Computed values

TaTiW₄ [Cmmm]
functional: DFT (PBEsol)
electronic DOS in a window of about ±0.2 eV centered on the Fermi energy: 0.656 states/eV per atom
Hill-averaged shear modulus GH: 104.8 GPa
Hill-averaged Young's modulus: 276.8 GPa
direction-averaged Drude plasma frequency: 6.250 eV
ρ × λ (directional average): 8.374 10⁻¹⁶ Ω m²
Voigt-Reuss-Hill Poisson ratio ν_VRH: 0.321

AuCCrHf₂ [P4/mmm], at 4 GPa
functional: r2SCAN meta-GGA
electronic DOS in a window of about ±0.2 eV centered on the Fermi energy: 0.558 states/eV per atom

AgRhSe₂ [R3̄m]
functional: DFT-LDA
electronic DOS in a window of about ±0.2 eV centered on the Fermi energy: 0.403 states/eV per atom
average Fermi velocity: 3.278 10⁵ m/s

BaO₆PdSb [P312]
functional: r2SCAN meta-GGA
electronic DOS in a window of about ±0.2 eV centered on the Fermi energy: 0.778 states/eV per atom

NiB [Cmcm], +3% shear strain between [010] and [100]
functional: DFT-LDA
electronic DOS in a window of about ±0.2 eV centered on the Fermi energy: 0.278 states/eV per atom
average Fermi velocity: 4.645 10⁵ m/s
strain-induced change in total energy: 3.137 meV/atom
shearing stress: 4.375 GPa

CuGe₂P₃ [Imm2], constrained to the CuGe₂As₃ lattice
functional: DFT-LDA
electronic DOS in a window of about ±0.2 eV centered on the Fermi energy: 0.107 states/eV per atom

CGe₄Si₅ [R3m], uniaxial [0001] strain of -3%, laterally clamped
functional: DFT (PBEsol)
electronic DOS in a window of about ±0.2 eV centered on the Fermi energy: 0.098 states/eV per atom
strain-induced change in total energy: 11.59 meV/atom
uniaxial normal stress (compression negative): -6.623 GPa

FeGaMnNi [F4̄3m]
functional: BLYP
electronic DOS in a window of about ±0.2 eV centered on the Fermi energy: 0.659 states/eV per atom
average Fermi velocity: 1.641 10⁵ m/s
electron spin polarization in an energy window around EF: 76.70 %
largest single-site spin moment (m_max): 2.857 μ_B

BaO₄ [P2/m]
functional: SCAN+rVV10
electronic DOS in a window of about ±0.2 eV centered on the Fermi energy: 0.650 states/eV per atom

LaCu2Al3 [P6/mmm]
functional: HSE12s
electronic DOS in a window of about ±0.2 eV centered on the Fermi energy: 0.266 states/eV per atom
Hill-averaged shear modulus GH: 59.61 GPa
Hill-averaged Young's modulus: 146.2 GPa
elastic stiffness c11: 154.9 GPa
elastic stiffness c12: 54.18 GPa
elastic stiffness c13: 54.86 GPa

AuCa₂Co₃ [R3̄m], biaxial ε∥ = -1%, (101̄0) plane
functional: r2SCAN+rVV10
electronic DOS in a window of about ±0.2 eV centered on the Fermi energy: 0.611 states/eV per atom
electron spin polarization in an energy window around EF: -60.08 %
largest single-site spin moment (m_max): 1.676 μ_B

BaCdGaPd [R3m], -1% uniaxial strain parallel to [0001]
functional: vdW-DF3-opt2
electronic DOS in a window of about ±0.2 eV centered on the Fermi energy: 0.644 states/eV per atom
average Fermi velocity: 4.532 10⁵ m/s